Calculations on the etch step (*O)3Si(NH2) + H2O(g) → (*O)3Si(OH) + NH3(g) (H2O replacing NH2) on α-cristobalite SiO2(101) with 4.9 NH2 per nm² (1.63 nm² cell) with HSE06-D3(BJ)//r²SCAN+rVV10 (remark: not checked against measurements; the surface is metastable, as it has a lower form) yield a reactant adsorption energy (negative if bound) of -0.53 eV, a reaction energy ΔEr (free reactants → free products) of -0.31 eV, a ΔE_rxn (separated reactants → separated products, best site found) of -0.51 eV and an adsorbed product complex energy with respect to the isolated reactants of -0.58 eV. With r²SCAN, we obtain for polar orthorhombic ZrO2 (space group 29) with cation-site Gd at 12.5% and compensating O vacancies on 3.12% of the O sublattice (εxx = εyy = +2% referred to the polar phase's (001) plane, this phase's own lowest-energy orientation, one SQS realization, Zr28Gd4O62) (remark: not checked against measurements; a more distorted form of the stress-free polar phase is lower) a ΔE relative to the polar Pca2_1 film of -16.5 meV per formula unit. With HSE06 on r²SCAN+rVV10 geometries, we obtain for t-ZrO2:Al (P42/nmc) with 12.5% Al on the cation sublattice and 3.12% charge-compensating V_O on the O sublattice (εxx = εyy = -2% referred to the polar phase's (111) plane, this phase's own lowest-energy orientation, one SQS realization, Zr28Al4O62) (remark: not checked against measurements; the tetragonal cell is distorted, and is tetragonal only on average) a calculated VBM–CBM gap (counting any defect levels) of 5.39 eV. Calculations on N on O's site next to S on O's site in wurtzite ZnO in P63mc (charge +2, spin 1/2, about C1 symmetry, nucleus: O with 4 Zn at 1.96 to 1.99 Å, 3.05 Å from the atom with the most spin) with r²SCAN on HSE06 geometries yield a quadrupolar coupling constant χ of oxygen-17 of -0.49 MHz and an atomic spin population (Voronoi partitioning) of 0.031 electrons.